Q: What does r2SCAN-D4//ωB97X-D3(BJ) give for the gas-phase dissociative electron attachment e⁻ + Ti(NMe2)2(OH)2 → Ti(NMe2)(OH)2⁻ + NMe2 (remark: not checked against measurements; a ground state's spin is unsure)?
A: The reaction threshold energy from thermochemistry at 0 K is 3.06 eV.

Q: What does PBE0-D3(BJ)//ωB97X-D3(BJ) give for the gas-phase dissociative ionization e⁻ + AlCl3(thf) → AlCl2(thf)⁺ + Cl + 2 e⁻ (thf: tetrahydrofuran) (remark: not checked against measurements)?
A: The reaction threshold energy from thermochemistry at 0 K is 10.96 eV.